Computed values

clean monoclinic HfO2(-111) surface, one impact of a neutral 15 eV Ar atom, incident along the normal, aimed at a point 0.1 Å from the highest atom, which is O, on a line that passes 0.10 Å from O at the top and 1.82 Å from Hf 0.9 Å below the top, slab at 0 K, at the moment of the greatest force on the projectile by PBEsol on r²SCAN geometries (remark: not checked against measurements; one trajectory, not a mean) -> potential energy referenced to the undisturbed surface and a distant projectile 6.18 eV
Ru(0001) (clean surface), reaction Ru(tmm)(CO)3 → C7H5O3Ru* + H* (by C-H scission; Ru(tmm)(CO)3 = tricarbonyl(trimethylenemethane)ruthenium) at a full inhibitor layer of iodoethane (bound by EtI → C2H4* + I* + ½ H2; 2.5 per nm²), A = 1.57 nm² per cell by optB88-vdW//r²SCAN+rVV10 (remark: not checked against measurements; an unconfirmed saddle) -> transition-state energy referenced to the reactants at infinite separation 0.75 eV, energy barrier with respect to the adsorbed state 1.47 eV, transition-state energy difference between the inhibited and uninhibited surfaces (inhibited − uninhibited, each at its best site) 3.48 eV
amorphous In-Ga-Zn oxide (In:Ga:Zn = 1:3:2), Ga atom (bonded to 4 O; to 5 O without the defect; 3.94 Å from the defect) at interstitial H (charge -1; as a hydroxyl; nearest metals Ga at 2.3 Å, Zn at 2.5 Å, Ga at 2.8 Å, Zn at 2.8 Å and Ga at 2.9 Å) by r2SCAN (remark: such values missed their lab check; a learned potential made the glass; metals trap two of the electrons, and in HSE06 such forms are almost never as stable as charge +1) -> nuclear quadrupole coupling constant C_Q of ⁷¹Ga -27.0 MHz, quadrupolar asymmetry 0.71
La2Pd2In (P4/mbm), relaxed using the r2SCAN functional by r2SCAN -> ballistic conductance per unit area across the (001) plane 0.392 ×10¹⁵ S/m², ballistic conductance per unit area across the (100) plane 0.401 ×10¹⁵ S/m², ballistic conductance per unit area across the (110) plane 0.404 ×10¹⁵ S/m², ballistic conductance per unit area across the (101) plane 0.413 ×10¹⁵ S/m², ballistic conductance per unit area across the (111) plane 0.423 ×10¹⁵ S/m²
polar orthorhombic Hf0.25Zr0.75O2 (space group 29) with cation-site Sc at 6.25% and compensating O vacancies on 1.56% of the O sublattice, fully relaxed Zr23Hf7Sc2O63 supercell, one special quasi-random structure by PBEsol (remark: not checked against measurements) -> computed band gap (counting any defect levels) 3.47 eV
W(110) (clean surface), reaction Hf(MeCp)2Me(OMe) → Hf(MeCp)2(OMe)* + Me* (Hf(MeCp)2Me(OMe) = methoxo(methyl)bis(methylcyclopentadienyl)hafnium) at a full inhibitor layer of pyridine (bound by pyridine → C5H4N* + ½ H2; 4.7 per nm²), 10 Pa gas pressure, 1.48 nm² cell by transition-state theory on optB88-vdW//r²SCAN+rVV10 (remark: not checked against measurements; from a constrained structure, not a true saddle; the final products' energy is unknown; with estimated vibrations) -> log10 of the net rate per site in s⁻¹ at 150 °C, for this reaction in the absence of competing ones -51.6, log10 of the net rate per site in s⁻¹ at 250 °C, for this reaction in the absence of competing ones -42.8, log10 of the net rate per site in s⁻¹ at 350 °C, for this reaction in the absence of competing ones -36.7
polar orthorhombic (Pca21) HfO2 with Sc on 3.12% of the cation sites and H on 1.56% of the anion sites, stress-free, one quasi-random Hf31ScO63H cell, single domain, axis 1 the long one and 3 along the polarization as counted from fluorite by PBEsol (remark: not checked against measurements) -> C11 389 GPa, C22 393 GPa, C33 387 GPa, C23 130 GPa, C13 118 GPa, C12 151 GPa
8-formula-unit SrTiO3 perovskite supercell with 4 Ba substituted for Sr, one quasi-random cell, (001) film clamped to the lattice of SrMoO3, space group Cc, pseudocubic axes a ≤ b by r²SCAN+rVV10 (remark: this method missed its lab check; for one orientation of the dopants; the cell is polar, so this may be a frozen ferroelectric's response; r2SCAN+rVV10 missed a lab check of how strain shifts anatase's soft mode; omits the quantum motion that keeps real SrTiO3 non-polar) -> soft-mode frequency (E ∥ a) 149 1/cm, soft-mode frequency along the b axis 149 1/cm, wavenumber of the soft transverse optical phonon polarised along c 93 1/cm, soft-mode fraction of the ionic dielectric constant along a 0.28, fraction of the b-axis ionic permittivity due to the soft mode 0.28, Δε_soft/ε_ion along c 0.61
NH2/NH-terminated β-Si3N4(0001) (6.0 NH2 nm⁻², 6.0 NH nm⁻²), band of the scissor of NH2 bonded to Si (6 modes per cell) at the reacting site after the step N-H* + MoCl5 → N-MoCl4* + HCl, in-plane cell area of 1.5 nm² by PBEsol (remark: not checked against measurements; the product may have lower forms) -> I_IR per cell (E ⊥ surface) 130 km/mol
HfZrO4 (P-1), Mg on Zr's site, an ordered alloy by HSE06 -> lower end of the stable charge-state range -2 e
a Ga dangling bond (backed by three N) near the interface of SiO2 on the polar faces of Al0.25Ga0.75N, 0.6 Å into the Al0.25Ga0.75N from interface 1, the metal face, (0001), of Al0.25Ga0.75N against SiO2, total charge 0, reaction: Ga• + H2O → Ga-OH + H by LC-ωPBE (remark: one path at one site in one model; the released atom ends up bonded, not free; an end point may not be fully relaxed; may include a change elsewhere in the stack; the end is hardly a minimum; more than one step, with one saddle converged; the products have a lower arrangement; no saddle lies above both ends; not checked against measurements) -> energy of the transition state relative to the final state 0.00 eV
CH3NC adsorbate on γ-phase TiAl(110) with Al termination by r²SCAN+rVV10//rev-vdW-DF2 (remark: the same calculation in rev-vdW-DF2 missed its lab check; the slab's lower magnetic state isn't used) -> formation energy (gas-phase references: CH4, NH3, H2) 2.20 eV
grain boundary self-diffusion along the (10-11)[1-210] symmetric tilt boundary in hcp Ti by PBEsol (remark: the same calculation in r2SCAN missed its lab check) -> self-interstitial formation energy in Ti 1.79 eV
an isolated pair of neutral As and Se atoms, lowest electronic state found, the interaction energy over the bare nuclei's repulsion by scalar-relativistic r²SCAN (remark: not checked against measurements) -> screening function χ at an internuclear separation of 2 Å -0.000403
MoO2I adsorbed on the Si-terminated (10-11) surface of hexagonal MoSi2 by detailed balance with unit sticking on r²SCAN+rVV10//rev-vdW-DF2 (remark: the same calculation in rev-vdW-DF2 missed its lab check on binding energies) -> log₁₀ of the desorption rate coefficient in s⁻¹ at 200 °C -36.0, log₁₀ of the desorption rate coefficient in s⁻¹ at 300 °C -26.3, log₁₀ of the desorption rate coefficient in s⁻¹ at 400 °C -19.6
H + Ru system (two neutral atoms in free space), lowest-energy state found, zero impact parameter, as a function of c.m. collision energy by scalar-relativistic LDA (remark: not checked against measurements) -> apsis of the collision at 1000 eV 0.1885 Å, apsis of the collision at 3000 eV 0.101 Å
GaN (wurtzite), B content 6.25% of cation sites, fully relaxed Ga45B3N48 supercell, one special quasi-random structure by r²SCAN+rVV10 -> crystal density 6.098 g cm⁻³, effective polar phonon frequency perpendicular to the c axis 566 1/cm, effective polar phonon frequency along the c axis 542 1/cm
amorphous InGaZnO4 quenched at 270 K/ps, O atom (bonded to 1 In, 2 Ga and 1 Zn; 3.67 Å from the defect) at interstitial H (charge -1; as H on metal; nearest metals Zn at 1.7 Å, In at 1.8 Å, Ga at 3.0 Å, Zn at 3.0 Å and Ga at 3.5 Å) by r2SCAN (remark: such values missed their lab check; a learned potential made the glass; usually not the lowest form at this charge) -> ¹⁷O NMR quadrupolar coupling parameter C_Q 3.48 MHz, quadrupolar asymmetry 0.64
SiH2(NHtBu)2 adsorbed on Si(111), with one H on each top Si atom, coverage 0.65 per nm², intact by rev-vdW-DF2//r²SCAN+rVV10 (remark: not checked against measurements) -> adsorption energy E_ads (negative = exothermic) -0.46 eV
Al3Ir (P63/mmc) by r²SCAN + spin-orbit coupling + Boltzmann transport (remark: the same calculation in r2SCAN missed its lab check; the lattice has imaginary phonons at 295 K in one or more functionals) -> phonon-limited electrical resistivity along a at 373 K 36.7 μΩ-cm, ρ_ph along the c axis at 373 K 43.9 μΩ-cm, direction-averaged phonon-limited resistivity at 373 K 38.8 μΩ-cm
monoclinic β polymorph of Ga2O3 (C2/m) with Ga-site Ge doping (site fraction 8.33%, dopant density 3.2×10²¹/cm³), r2SCAN cell dimensions of the dopant-free crystal, periodic neutral dopants on 4-coordinate sites with O ligands, local point group m, spin-orbit effects excluded by LAK on r²SCAN geometries (remark: not checked against measurements; another form is close in energy, and other methods may prefer it) -> Fermi level relative to the conduction band minimum in the rigid-band model of the undoped host with the same number of electrons 1.880 eV, rigid-band density of states at the Fermi level of the undoped host at the same electron concentration 3.6e+21 per eV per cm³
osmium (P63/mmc), freestanding 4.97-nm-thick (0001)-oriented thin film, 23 atomic layers thick, [11-20] transport direction, T = 300 K by RPBE on rescaled r²SCAN geometries (remark: not checked against measurements) -> ballistic Landauer conductance per unit width at μ − E_F = -0.2 eV 75.9 G₀/nm, ballistic Landauer conductance per unit width at μ − E_F = -0.1 eV 75.7 G₀/nm, ballistic Landauer conductance per unit width at μ − E_F = +0.1 eV 79.1 G₀/nm, ballistic Landauer conductance per unit width at μ − E_F = +0.2 eV 79.4 G₀/nm
a shorted capacitor of polar (Pca21) HfO2 (111) between Mo-ended MoN(0001) electrodes, 6 cation planes thick, NiAs-type MoN strained to fit the film, abrupt single-domain model, polarization counted from cubic fluorite by r²SCAN+rVV10 (remark: the same calculation in HSE06 missed its lab check; the electrode is strained by up to 5.9%) -> electron Schottky barrier height with polarization pointing away from the interface 1.67 eV, conduction-band offset from the electrode Fermi level (P toward the interface) 1.58 eV, hole Schottky barrier height with polarization pointing away from the interface 3.27 eV, Φ_p (P pointing toward the interface) 3.36 eV
gaseous BMe2(OAc)⁺, doublet, cation of: (acetato)dimethylborane by ωB97X-D3(BJ) -> ZPVE 3.479 eV